First-principles data

GGA-PBEsol run on ordered AlSb₀.₂₅As₀.₇₅ in P-43m, #215 finished: conduction-band effective mass = 0.15 m_0
mBJ run on BeScAlSe₄ in I-4, #82 finished: conduction-band effective mass = 1.06 m_0
r²SCAN run on BeMg4S5 in I-4m2 finished: conduction-band effective mass = 0.47 m_0
mBJ run on Li2Ta2SeS3 in P3m1 finished: conduction-band effective mass = 0.57 m_0
mTASK run on Tl₆AsPO₈ in P3, #143 finished: conduction-band effective mass = 0.75 m_0
GGA-PBEsol run on GaAlSe₃ in Cc, #9 finished: conduction-band effective mass = 0.17 m_0
GGA-PBEsol run on Al₄SnSiSe₂ in I-4, #82 (remark: doubtful) finished: conduction-band effective mass = 0.34 m_0
r²SCAN run on CdZn4Se3Te2 in R3m finished: conduction-band effective mass = 0.10 m_0
GGA-PBEsol run on KSrTlCl₆ in P312, #149 finished: conduction-band effective mass = 0.87 m_0
DFT-LDA run on Y₂S₂Se in Immm, #71 finished: conduction-band effective mass = 0.42 m_0
BEEF-vdW run on ordered Mg₀.₇₅Hg₀.₂₅Se in R-3m, #166 (remark: doubtful: the gap is so narrow that the bands may be inverted) finished: conduction-band effective mass = 0.28 m_0
r²SCAN run on Hg3ZnS4 in R3m (remark: doubtful: the gap is so narrow that the bands may be inverted) finished: conduction-band effective mass = 0.04 m_0
optB88-vdW run on Zn₃InAlSeS₅ in R3, #146 finished: conduction-band effective mass = 0.22 m_0
r2SCAN+D3(BJ) run on Ba2SH2 in P-3m1 finished: conduction-band effective mass = 0.69 m_0
r²SCAN run on In₃Ga₂Al₂N₇ in I-4m2, #119 finished: conduction-band effective mass = 0.15 m_0
r²SCAN run on YSc₂GaN₄ in Pmmm, #47 (remark: doubtful) finished: conduction-band effective mass = 0.29 m_0
DFT-LDA run on Cd₃As₂O₈ in P-1, #2 finished: conduction-band effective mass = 0.29 m_0
r2SCAN+D3(BJ) run on Zn₂Al₂S₂Se₃ in P-3m1, #164 finished: conduction-band effective mass = 0.30 m_0
r²SCAN run on ScNaSSe in R3m, #160 finished: conduction-band effective mass = 0.97 m_0
r²SCAN run on CaAgSb in P6₃mc, #186 finished: conduction-band effective mass = 0.35 m_0
optPBE-vdW run on Ge₃Si₁₁ in R3m, #160 finished: conduction-band effective mass = 0.27 m_0
r²SCAN run on RbKPb₂S₃ in Cm, #8 finished: conduction-band effective mass = 0.75 m_0
GGA-PBEsol run on Ca₂SeH₂ in P-3m1, #164 finished: conduction-band effective mass = 0.55 m_0
vdW-DF3-opt2 run on As₃PS₆ in Pm, #6 finished: conduction-band effective mass = 0.28 m_0